- SrZnOTe (Cmcm): DFT (PBE) (remark: without LO-TO splitting) highest zone-center phonon frequency 614 cm-1
- Na2LiCo3O6 (No. 12), +3% biaxial strain in the (001) plane: DFT (PBE) volume 10 Å³/atom
- Sc3Y2N5 (No. 166): DFT (PBEsol) formation energy -2.0 eV/atom
- Ba3Zr2Te7 (No. 139): PET-MAD-S 1.6 (machine-learned potential) lowest optical phonon at the zone centre (negative if imaginary) -37.90 cm⁻¹